SevenNet-0 (machine-learned potential) gives Mn₂PAs (Pmc2₁) (+1.5% biaxial strain in the (001) plane) a V/N of 13.2 A^3/atom.
Stillinger-Weber (force field) predicts that HgZn₃Se₄ (Pm) has a wavenumber of the lowest-lying optical phonon at the Brillouin zone centre (negative if imaginary) of 57.87 cm-1.
DFT-PBE predicts that Rh (Fm-3m) has a C44 of 187.6 GPa. Measurements on Rh (Fm-3m) find a C44 of 184 GPa (fcc, 300 K).
rev-vdW-DF2 predicts that Sn₂CdGeO₄ (Cm) has a ρ_calc of 5.722 g/cm³, a ⟨d_NN⟩ of 2.103 Å, a lattice parameter along the a axis of 5.534 Å, a lattice parameter b of 5.497 Å, a c-axis length of 9.591 Å and a conventional unit-cell parameter β of 104.6 °.
DFT (LDA) gives a sheet of Ge2PBr (+2.4% uniaxial strain along a shortest lattice vector, other dimensions held) a CBM effective mass of 0.18 m_0.
PBE+U gives Ni₃LuCa₂O₇ (Pmmm) a lattice parameter along the a axis of 3.658 Å, a lattice parameter b of 3.898 Å and a c-axis length of 11.12 Å.
DFT-PBE predicts that rhombohedral Sb (at 8 GPa) has a wavenumber of the lowest-lying optical phonon at the Brillouin zone centre (negative if imaginary) of 68.81 cm-1.
DFT-PBEsol gives InAl2As3 (P3m1) (+2.4% uniaxial strain along [0001], other dimensions held) a wavenumber of the lowest-lying optical phonon at the Brillouin zone centre (negative if imaginary) of 48.93 cm-1.